Task: estimate the ωB97M-V//ωB97X-D3(BJ) result for gaseous InI3 (name: indium triiodide).
Answer: I-centred 5p character of the orbital holding the additional electron in the structurally relaxed anion 41 %, In-centred 5s character of the orbital holding the additional electron in the structurally relaxed anion 33 %, In-centred 5p character of the orbital holding the additional electron in the structurally relaxed anion 20 %, proportion of the additional electron's orbital in the relaxed negative ion not described by the free atoms' occupied shells 6 % and root-mean-square (RMS) radius of the orbital occupied by the extra electron in the geometry-optimized anion 2.5 Å

Q: What does ωB97M-V//ωB97X-D3(BJ) give for gaseous GaBrI (name: bromoiodogallium)?
A: The I-centred 5p character of the orbital holding the additional electron in the structurally relaxed anion is 34 %, the Ga-centred 4s character of the orbital holding the additional electron in the structurally relaxed anion is 32 %, the Br-centred 4p character of the orbital holding the additional electron in the structurally relaxed anion is 18 %, the Ga-centred 4p character of the orbital holding the additional electron in the structurally relaxed anion is 13 % and the root-mean-square (RMS) radius of the orbital occupied by the extra electron in the geometry-optimized anion is 2.4 Å.

Q: What does ωB97M-V//ωB97X-D3(BJ) give for gaseous SnH2I2 (name: dihydridodiiodotin)?
A: The I-centred 5p character of the orbital holding the additional electron in the structurally relaxed anion is 41 %, the Sn-centred 5p character of the orbital holding the additional electron in the structurally relaxed anion is 31 %, the Sn-centred 5s character of the orbital holding the additional electron in the structurally relaxed anion is 20 %, the H-centred 1s character of the orbital holding the additional electron in the structurally relaxed anion is 4 % and the root-mean-square (RMS) radius of the orbital occupied by the extra electron in the geometry-optimized anion is 2.6 Å.

Q: What does ωB97M-V//ωB97X-D3(BJ) give for gaseous [InI3]2 (name: indium triiodide dimer)?
A: The I-centred 5p character of the orbital holding the additional electron in the structurally relaxed anion is 45 %, the In-centred 5s character of the orbital holding the additional electron in the structurally relaxed anion is 38 %, the In-centred 5p character of the orbital holding the additional electron in the structurally relaxed anion is 13 %, the proportion of the additional electron's orbital in the relaxed negative ion not described by the free atoms' occupied shells is 4 % and the root-mean-square (RMS) radius of the orbital occupied by the extra electron in the geometry-optimized anion is 2.7 Å.